Simulation summary

- orthorhombic ZrSnO4 [Cmmm, no. 65], at 4 GPa: optB88-vdW (remark: without LO-TO splitting) top zone-centre optical mode 764 1/cm
- In2B2AsP3 [Pm]: GGA-PBEsol (remark: without LO-TO splitting) top zone-centre optical mode 693 1/cm
- cubic Mg4Te3O [P-43m, no. 215]: GGA-PBEsol (remark: without LO-TO splitting) top zone-centre optical mode 394 1/cm
- orthorhombic scandium monogermanide [Cmcm, no. 63]: PET-MAD-S 1.6 (machine-learned potential) (remark: without LO-TO splitting) top zone-centre optical mode 262 1/cm
- rhombohedral Ga2B2AsSb3 [R3m, no. 160]: GGA-PBEsol (remark: without LO-TO splitting) top zone-centre optical mode 593 1/cm
- monoclinic Cs2SiS3 [C2/m, no. 12], uniaxial strain ε = -2.25% along [010]: r²SCAN (remark: without LO-TO splitting) top zone-centre optical mode 583 1/cm
- tetragonal Mg2Zn2SeTe3 [P-4m2, no. 115]: HSE (remark: without LO-TO splitting) top zone-centre optical mode 310 1/cm
- orthorhombic Y3Sc2GaN6 [Cmmm, no. 65]: GGA-PBEsol (remark: without LO-TO splitting) top zone-centre optical mode 555 1/cm
- tetragonal MgZnGeS4 [I-4, no. 82], lattice fixed to that of CdZnGeS4: r²SCAN (remark: without LO-TO splitting) top zone-centre optical mode 378 1/cm
- tetragonal ordered Al0.5Ga0.5Pt [I4/mmm, no. 139]: GGA-PBEsol (remark: without LO-TO splitting) top zone-centre optical mode 255 1/cm
- rhombohedral CdPbF6 [R-3, no. 148]: PET-MAD-S 1.6 (machine-learned potential) (remark: without LO-TO splitting) top zone-centre optical mode 546 1/cm
- monoclinic BaMgB2O5 [C2, no. 5]: GGA-PBEsol (remark: without LO-TO splitting) top zone-centre optical mode 1357 1/cm